DFT results

PBEsol predicts that tetragonal CaYPt₂ (P4/mmm, tetragonal) has a formation energy of -1.02 eV per atom.

LDA predicts that monoclinic Zn₃PdAg (C2/c, monoclinic) (remark: doubtful: it includes the strain energy of another functional's geometry) has a formation energy of -0.29 eV per atom.

OFR2 predicts that CaGa2As2O7 (R32) has a formation energy of -1.85 eV per atom.

PBEsol gives orthorhombic Lu₂RuP (Amm2, orthorhombic) a formation energy of -0.93 eV per atom.

MACE-MPA-0 (machine-learned potential) gives monoclinic Nb₄CN₃ (Pm, monoclinic) a formation energy of -0.75 eV per atom.

HSE06 predicts that cubic NbIrTiAl (F-43m, cubic) (remark: not the ground state) has a formation energy of -0.69 eV per atom.

r2SCAN predicts that tetragonal SrTaNO₂ (I4cm, tetragonal) has a formation energy of -2.65 eV per atom.

r²SCAN+rVV10 predicts that trigonal BaTiWO₆ (P312, trigonal) has a formation energy of -3.03 eV per atom.

GAM gives monoclinic CsScTe₂ (C2/c, monoclinic) (remark: doubtful: it includes the strain energy of another functional's geometry) a formation energy of -0.92 eV per atom.

r2SCAN gives Y3Au2Si (P4/mmm) a formation energy of -0.81 eV per atom.

SevenNet-l3i5 (machine-learned potential) gives trigonal V₂MoCo₉ (P-3m1, trigonal) a formation energy of -0.15 eV per atom.

AM05 gives orthorhombic RbBeCl₃ (Cmc2₁, orthorhombic) (remark: doubtful: it includes the strain energy of another functional's geometry) a formation energy of -1.66 eV per atom.

OFR2 gives Mg3AlGaSe6 (R3m) a formation energy of -0.96 eV per atom.

PBEsol gives tetragonal Sr₂CaBN₃ (P4/mmm, tetragonal) a formation energy of -1.06 eV per atom.

AM05 predicts that cubic TaZrMn₄ (F-43m, cubic) has a formation energy of -0.22 eV per atom.

mBEEF predicts that HfZrRuN3 (P3m1) has a formation energy of -1.13 eV per atom.

HSE06 gives triclinic RbAuSe₂O₈ (P-1, triclinic) a formation energy of -0.70 eV per atom.

PBEsol gives CuGaBr4 (I-4) a formation energy of -0.79 eV per atom.

vdW-DF-cx predicts that orthorhombic Sc₂Zn (Cmcm, orthorhombic) has a formation energy of -0.28 eV per atom.

PET-OMat-S (machine-learned potential) gives orthorhombic Ta₅Pt (Cmmm, orthorhombic) a formation energy of -0.23 eV per atom.

HSE06 predicts that monoclinic Ca₃Ga₂P₄ (C2/c, monoclinic) has a formation energy of -0.99 eV per atom.

r²SCAN+SOC gives In4NP3 (Cm) a formation energy of -0.21 eV per atom.

PET-MAD-S 1.6 (machine-learned potential) predicts that monoclinic CuAl₂S₃Br (Cm, monoclinic) has a formation energy of -1.12 eV per atom.

PET-OMat-S (machine-learned potential) predicts that tetragonal Hf₃Ru₂Ni (P4/mmm, tetragonal) has a formation energy of -0.65 eV per atom.

SCAN+rVV10 gives Li2SnGeBr6 (R3) (remark: doubtful: it includes the strain energy of another functional's geometry) a formation energy of -1.26 eV per atom.

RPA@r²SCAN gives hexagonal SrHOBr (P6₃mc, hexagonal) a formation energy of -2.25 eV per atom.

r²SCAN+D3(BJ) gives rhombohedral Ba₂SrLu₄O₉ (R3, rhombohedral) a formation energy of -3.56 eV per atom.

SCAN predicts that NiAlAs (F-43m) has a formation energy of -0.52 eV per atom.

PBEsol gives orthorhombic Al₃PAs₂ (Imm2, orthorhombic) a formation energy of -0.48 eV per atom.

LDA gives tetragonal Rb₂HfCl₄Br₂ (I4/mmm, tetragonal) a formation energy of -2.11 eV per atom.

MACE-MPA-0 (machine-learned potential) gives monoclinic Ca₂ZnO₃ (C2/m, monoclinic) a formation energy of -2.49 eV per atom.

r²SCAN+D3(BJ) gives Na2LiMoF6 (Fm-3m) a formation energy of -2.83 eV per atom.